First-principles data

Compound; System; Method; Remark; Equilibrium charge state at EF = E_VBM of Si [e]; q(EF = EC), Si [e]
H_i in the interfacial region of Si3N4 on Si(111); z = 0.1 Å into a-Si3N4 (z = 0 at interface 2), nearest bonded atoms 1 N at q = +1 and 1 Si at q = -1; TASK; "one site in one model; shallow levels aren't counted"; 1; -1
P on Si's site with added H near the interface of HfO2 on Si(001); 8.5 Å into the Si from interface 1, the upper (001) face of Si against HfO2; hybrid DFT (HSE06); "one site in one model; shallow levels aren't counted; the passivant doesn't stay bonded at the defect"; 2; 0.00
N on Si's site near the interface of SiO2 on Si(001) (model 2); z = 3.1 Å into Si, with z = 0 at interface 1; hybrid DFT (HSE06); "one site in one model; shallow levels aren't counted"; 1; -1
N on Si's site near the interface of Si4O5N2 on Si(001); 3.9 Å into the Si from interface 1; TASK; "one site in one model; shallow levels aren't counted"; 0.00; -1
O_i in the interfacial region of Al2O3 on Si(001); d = 1.9 Å into Si, interface 2, lower Si (001)/Al2O3, q = 0: bonded to 2 Si, q = -2: bonded to 2 Si; TASK; "one site in one model; shallow levels aren't counted; includes a wider rearrangement of the stack; its rebonding leaves an atom further out short of a bond; its depth differs with its charge"; 0.00; -2
interstitial Cl near the interface of HfO2/SiO2 on Si(001) (model 2); 1.7 Å into the amorphous SiO2 from interface 4, the lower (001) face of Si against SiO2, bonded to 1 Si at charge +1, bonded to 1 Hf + 1 Si at charge -1; HISS; "one site in one model; shallow levels aren't counted; its rebonding leaves an atom further out short of a bond; its depth differs with its charge"; 1; -1